| crystal | space group | functional | result |
|---|---|---|---|
| CuK2NbS4 | Fddd | r2SCAN+rVV10 shifted to the HSE06 gap | n(0) 2.22; high-frequency relative permittivity 4.94; optical constant n at 589 nm 2.37; optical anisotropy Δn in the long-wavelength limit 0.232; Δn(589 nm) 0.292; V-number 10 |
| NaNbSe4Ti | Cm | r²SCAN | ħω_p 0.93 eV; root-mean-square Fermi velocity 1.89 ×10⁵ m/s; λ × ρ_0 119 ×10⁻¹⁶ Ω m²; smallest intraband plasma frequency 0.27 eV; maximum plasma frequency 1.45 eV; best-axis ρλ 53.1 ×10⁻¹⁶ Ω m² |